| Crystal | Symmetry | System | Functional | Remark | Result |
|---|---|---|---|---|---|
| otherwise clean Si0.5Ge0.5(001)-2×1 | - | reaction H* + H* → H2(g) (recombinative desorption) at neighbouring atoms of two dimers in one row (Si-H and Si-H), 2.46 nm² cell | HSE06-D3(BJ)//r2SCAN+rVV10 | not checked against measurements; one random arrangement of the alloy | reaction energy ΔE$_{r}$ to the isolated products 1.76 eV; reaction energy to the adsorbed products, before desorption 1.66 eV; desorption energy E$_{des}$ (gaseous product) 0.11 eV |
| hydrogenated amorphous silicon-carbon alloy (a-SiC:H) with 42 at.% H (model composition Si$_{40}$C$_{44}$H$_{60}$) | - | reaction Si-Si + H2 → Si-H + H-Si of one molecule with one Si-Si bond, attack at Si bearing 3 C and 1 Si, leaving Si bearing 3 C and 1 Si at 96°, 101° and 118° to the reacting bond, one 2.4 Å bond chosen for low transition-state energy | transition-state theory on r2SCAN+rVV10 | not checked against measurements; the glass is a bond-switching model; other bonds change too; the highest of 2 saddles; no tunnelling or back reaction | log10 of the attempt frequency in s⁻¹ at 25 °C, including the zero-point energy factor 10.0; lg k at 400 °C (rate constant k in s⁻¹, reactant molecule already beside the bond) -5.8; common logarithm of the rate per bond in s⁻¹ at sorption equilibrium with 1 bar of gas at 400 °C -8.7; log10 of the attempt frequency in s⁻¹ at 400 °C, including the zero-point energy factor 9.7; lg k at 900 °C (rate constant k in s⁻¹, reactant molecule already beside the bond) 0.6; common logarithm of the rate per bond in s⁻¹ at sorption equilibrium with 1 bar of gas at 900 °C -2.3 |
| dissociative electron attachment to gas-phase LaCl$_{3}$(C$_{2}$H$_{4}$) yielding Cl⁻ and LaCl$_{2}$(C$_{2}$H$_{4}$) | - | - | B2GP-PLYP-D3(BJ)//ωB97X-D3(BJ) | not checked against measurements | E$_{th}$ (thermochemical, 0 K) 1.32 eV |
| amorphous ternary oxide containing indium and gallium in a mole ratio of 3 to 1 | - | In atom (bonded to 6 O at 2.03 to 2.33 Å), defect-free, melt-quenched sample 1 | HSE06 on r2SCAN geometries | such values missed their lab check, which had only other elements; a learned potential made the glass | quadrupole coupling constant C_Q of ¹¹⁵In 208 MHz |
| TaH(CH$_{3}$)$_{3}$Cl(ads) on Al$_{3}$Ta(110) with Al termination | - | - | optB88-vdW//rev-vdW-DF2 | the same calculation in rev-vdW-DF2 missed its lab check | formation energy (reference phases: Ta(s), CH$_{4}$(g), HCl(g), H$_{2}$(g)) -0.17 eV |
| rutile tin dioxide | - | substitutional molybdenum on the tin site (Mo$_\text{Sn}$), +2 charge state, 1 × 10²⁰ defects per cm³, excluding phonon scattering by free carriers | HSE06 (partly with r2SCAN force constants) + T-matrix and Boltzmann transport | the same calculation in r2SCAN missed its lab check on dopants that give free carriers; the defect's scattering is probably a little low; the change in the bonds probably reaches beyond the atoms calculated | mean phonon scattering rate at 1.5 THz due solely to defect-induced IFC changes 13 ns⁻¹; mean phonon scattering rate at 2 THz due solely to defect-induced IFC changes 22 ns⁻¹; mean phonon scattering rate at 3 THz due solely to defect-induced IFC changes 93 ns⁻¹; mean phonon scattering rate at 4 THz due solely to defect-induced IFC changes 78 ns⁻¹; mean phonon scattering rate at 6 THz due solely to defect-induced IFC changes 67 ns⁻¹; mean phonon scattering rate at 8 THz due solely to defect-induced IFC changes 120 ns⁻¹ |
| Rh | Fm-3m | Cr migration by the vacancy mechanism, path: the lowest for long-range travel, on Rh's site, paired with a vacancy of Rh | RPBE | the same calculation in PBEsol missed its lab check | volume of migration, defined as +∂E$_{m}$/∂p 2.1 Å³; biaxial strain sensitivity of the activation energy for migration, (111) plane, tension positive, signed minimum over orientations -68 meV/%; rate of change of the diffusion barrier with equibiaxial tensile strain in the (111) plane, highest value over orientations -20 meV/%; lowest (signed) strain coefficient of the migration energy among orientations, under uniaxial tension along [100] -84 meV/%; max. dE_m/dε over orientations (uniaxial stress ∥ [100], tensile ε > 0) 23 meV/% |
| hydroxylated (0001) surface of α-Al$_{2}$O$_{3}$ with a bridging OH density of 15.3 nm⁻² | - | Br atom (bonded to Zr; accepting 2 H bonds from O; one of 4 alike) of intact adsorbed ZrBr4, at a coverage of 0.73/nm² | HSE06 ΔSCF on r2SCAN+rVV10 geometries | not checked against measurements | Br 3d5/2 BE shift (reference: Br attached to Zr in ZrBr$_{4}$ vapor) -3.73 eV |
| α-quartz SiO2 | P3221 | C on O's site next to interstitial H, charge 0, spin 1/2, about C1 symmetry, nucleus: O with 2 Si at 1.61 to 1.62 Å, 2.8 Å from the atom with the most spin | PBEsol on HSE06 geometries | - | isotropic hyperfine interaction with the oxygen-17 nucleus -6.02 MHz; anisotropic ¹⁷O hyperfine coupling constant b (A∥ = a + 2b) -3.24 MHz; ¹⁷O quadrupole coupling constant -4.76 MHz; Voronoi spin population of the atom 0.021 electrons |
| Si (silicon) | - | zinc-zinc pair (Zn$_\text{Si}$–Zn$_\text{Si}$), charge -1, spin 1/2, about C2h symmetry, nucleus: Si with 4 Si at 2.33 to 2.36 Å, 2.33 Å from the atom with the most spin, mean of 4 alike | DD-PBE0 on HSE06 geometries | probably depends on the cell's size | Voronoi spin population of the atom 0.005 electrons |
| gas-phase dissociation GeH2(NMe2)2 → GeH(NMe2)2 + H | - | - | r2SCAN-D4//ωB97X-D3(BJ) | not checked against measurements | energy required to break the bond at T = 0 K 3.20 eV |
| substitutional Rh on the Ru site in amorphous Ru$_{50}$Ti$_{50}$ | - | mean of the per-site values | r²SCAN | not checked against measurements; a learned potential made the glass; sites were chosen for an easy hop of the host's atom | binding energy of the solute–V_Ru pair at neighbouring sites (positive = bound) 0.06 eV; migration barrier into a neighboring Ru vacancy 0.54 eV |